Calculated properties

| formula | symmetry | case | theory | result | expt. |
|---|---|---|---|---|---|
| trigonal MgCdZnTe3 | #156 | - | GW (G0W0 from PBE) | calculated bandgap energy 1.71 eV | - |
| α-SnO | - | - | PBE+D3(BJ) | mass per unit volume 6.397 g/cm3; average nearest-neighbor distance ⟨dNN⟩ 2.243 Å; a-axis length 3.838 Å; c 4.747 Å; ⟨dNN⟩ (Sn site, 4-fold coordination) 2.243 Å | density = 6.45 g/cm³ (tetragonal, 298 K), a = 3.796 Å (litharge type (B10)) |
| monoclinic Al6N3PAs2 | #8 | -4.5% strain applied along the [001] axis | PET-OMAD-S (machine-learned potential) | strain energy 12.54 meV per atom; applied uniaxial stress (σ > 0 for tension) -5.723 GPa | - |
| rhombohedral GaAlO3 | #161 | (0001) in-plane biaxial strain of +1.6% | DFT-PBE | direction-averaged hole mass mh (harmonic mean) 1.855 mₑ; strain energy 6.804 meV per atom; avg. in-plane stress (+ = tension) 7.451 GPa | - |